ωB97M-V/SMD//B3LYP-D4 gives the first transition state in the aqueous oxidation of the Si-H bond of Si(CH3)3-H (a cluster model of hydrogen-rich SiC or SiCO) by HO2⁻ (3 further explicit waters, etchant at 1 mol/L, multistep oxidation; at this point: Si-O forms and H transfer) a Si-H Wiberg bond order (bond to the leaving group) of 0.74, an intrinsic atomic orbital charge on the central Si of 1.24 e, an intrinsic atomic orbital charge on the leaving H of -0.30 e and a Si-O Wiberg bond order (forming bond) of 0.19. ωB97M-V/SMD//B3LYP-D4 predicts that the second transition state in the aqueous cleavage of the Si-H bond of SiH2(NH2)-H (a cluster model of hydrogen-rich nitride or polysilazane) by HF (3 further explicit waters, etchant at 1 mol/L, associative path; at this point: Si-O forms) has a Si-H Wiberg bond order (bond to the leaving group) of 0.86, an intrinsic atomic orbital charge on the central Si of 1.02 e, an intrinsic atomic orbital charge on the leaving H of -0.23 e and a Si-O Wiberg bond order (forming bond) of 0.06. ωB97M-V/SMD//B3LYP-D4 predicts that the first transition state in the aqueous oxidation of the Si-H bond of SiH3-H by H2O2 with NH3 (3 further explicit waters, etchant at 1 mol/L, its parts already together, multistep oxidation; at this point: Si-O forms) has a Si-H Wiberg bond order (bond to the leaving group) of 0.93, an intrinsic atomic orbital charge on the central Si of 0.61 e, an intrinsic atomic orbital charge on the leaving H of -0.17 e and a Si-O Wiberg bond order (forming bond) of 0.16. ωB97M-V/SMD//B3LYP-D4 predicts that the first transition state in the aqueous cleavage of the Si-H bond of Si(OSiH3)(SiH3)2-H (a cluster model of silicon's native oxide) by HF2⁻ with NH4⁺ (3 further explicit waters, etchant at 1 mol/L, its parts already together, associative path; at this point: Si-F forms and 2 H transfers) has a Si-H Wiberg bond order (bond to the leaving group) of 0.93, an intrinsic atomic orbital charge on the central Si of 0.65 e, an intrinsic atomic orbital charge on the leaving H of -0.14 e and a Si-F Wiberg bond order (forming bond) of 0.09. ωB97M-V/SMD//B3LYP-D4 predicts that the transition state in the aqueous cleavage of the Si-H bond of SiH-H on an edge of a ten-atom cage cut from silicon and capped with H, as on a (100) face (a cluster model of silicon) by acid hydrolysis with H3O⁺ (3 further explicit waters, etchant at 1 mol/L, direct path with no adduct; at this point: Si-O forms, Si-H breaks and 2 H transfers) has a Si-H Wiberg bond order (bond to the leaving group) of 0.38, an intrinsic atomic orbital charge on the central Si of 0.48 e, an intrinsic atomic orbital charge on the leaving H of -0.22 e and a Si-O Wiberg bond order (forming bond) of 0.34.